First-principles data

Crystal	Theory	Remark	Result
GdTaO4(001) (P2/c)/CaF2(110) (Fm-3m)	r²SCAN+rVV10 with HSE06 band edges	4f levels left out	valence offset (film less substrate) 1.96 eV; conduction offset (film less substrate) -1.93 eV
Bi(01-12)–monolayer WSi2N4 interface	r²SCAN+rVV10 with HSE06 band edges	this method failed a lab check: a barrier's change between two contacts, against spectra	electron barrier 1.026 eV; hole barrier 1.668 eV
BaSb2O6(11-20) (P-31m) with a CaTi2O4(001) (Cmcm) overlayer	r²SCAN+rVV10	this method failed a lab check: work of separation	work of separation 2.90 J/m²
CaHf0.25Ti0.75O3/CaZr0.75Sn0.25O3 heterojunction (substrate: SrTiO3(001))	a dielectric-dependent hybrid + spin-orbit coupling	-	hole barrier from the first layer into the second 0.453 eV; theoretical first layer's gap 4.043 eV; theoretical second layer's gap 6.589 eV